Calculated properties

1. Pb2ZrTiO6 [Cm]: HISS mean electron mass 0.52 m_e
2. Na3H2F [P-3m1]: WC mean electron mass 0.52 m_e
3. Ag2InBS4 [I-4]: rMS-RPBEl mean electron mass 0.19 m_e
4. monoclinic Pb$_2$Ca$_2$IBr$_7$ [Cm, monoclinic]: rVV10 mean electron mass 0.63 m_e
5. Cd4HgS5 [I-4m2]: r²SCAN mean electron mass 0.13 m_e
6. Y2In3Ga3As8 [P3m1]: mTASK mean electron mass 0.10 m_e
7. monoclinic Mg$_2$LiInSe$_4$ [Cm, monoclinic]: r²SCAN mean electron mass 0.22 m_e
8. orthorhombic PtSiS [Pca2$_1$, orthorhombic]: r²SCAN-L mean electron mass 0.27 m_e